We ran ωB97M-V/C-PCM//B3LYP-D4 on the Si-O bond-breaking step in wet etching of low-k SiCOH (modeled by the Si(CH3)2(OH)-OH cluster) by aqueous HF2⁻ (1 M etchant, 3 more waters treated explicitly, associative channel, distinct from the lowest-lying path found) (remark: this method missed its lab check) and found that its activation free energy at 25 °C (largest rise from the reactants or any earlier minimum) is 72.8 kJ mol⁻¹.
We ran PBEsol ΔSCF on r2SCAN+rVV10 geometries on a Cl atom (in Cl3Si; bonded to Si; one of 2 alike) of reacted SiCl4 (split into Cl3Si (on Al and O) and Cl (on Al)) on bare α-Al2O3(0001) (coverage 0.73 per nm²) (remark: not checked against measurements; other products may be lower) and found that its ΔBE(Cl 2p3/2) vs. Cl bonded to Si in SiCl4(g) is -1.58 eV.